* Ba₂Cd₂P in R-3m: r2SCAN V/N 33.5 Å^3/atom
* Y₂O₂(SO₄) (yttrium oxysulfate) in C2/c: r2SCAN+D4 V/N 11.7 Å^3/atom
* Li₄ScH₃O₂ in R-3m: r2SCAN+rVV10 V/N 9.4 Å^3/atom
* CaMgB₄ in P6/mmm: r2SCAN V/N 10.8 Å^3/atom
* KMoSbO₆ in Ima2: r2SCAN V/N 15.5 Å^3/atom
* CdBrF in R-3m: r2SCAN+D4 V/N 21.0 Å^3/atom
* La₃Au in P4/mmm: r2SCAN V/N 31.8 Å^3/atom
* ordered AgBr₀.₅Cl₀.₅ in Amm2: vdW-DF-cx V/N 22.0 Å^3/atom